Calculated properties

| compound | space group | functional | remark | highest-frequency Γ mode without LO–TO splitting [cm-1] |
|---|---|---|---|---|
| InPd$_2$Sr | #166 | SevenNet-l3i5 (machine-learned potential) | without LO-TO splitting | 152 |
| AgLa$_2$LiO$_2$S$_2$ | #115 | SevenNet-l3i5 (machine-learned potential) | without LO-TO splitting | 465 |
| CoFeMn$_{14}$ | #123 | MACE-MPA-0 (machine-learned potential) | without LO-TO splitting | 199 |
| CrLiRb$_2$H$_6$ | #164 | MACE-MPA-0 (machine-learned potential) | without LO-TO splitting | 1440 |